{"formula": "NH3* + F* → NH2* + HF* on Rh(111)", "xc": "optB88-vdW//rev-vdW-DF2", "remark": "the same calculation in rev-vdW-DF2 missed its lab check; a lower minimum lies just before the saddle", "transition-state energy relative to the separately adsorbed reactants [eV]": 0.71}
{"formula": "Si(111) with one H on each top Si atom", "case": "etch step (*Si)SiCl3 → *SiCl + SiCl2(g) (SiCl2 leaving; once the site has reacted with 2 HCl), 1.15 nm² cell", "xc": "transition-state theory on r2SCAN+rVV10", "remark": "this method missed its lab check on barriers", "log10 of the rate coefficient for barrier crossing in s⁻¹ at 25 °C": -17.3, "log10 of the rate coefficient for barrier crossing in s⁻¹ at 250 °C": -4.2, "log10 of the rate coefficient for barrier crossing in s⁻¹ at 600 °C": 2.8}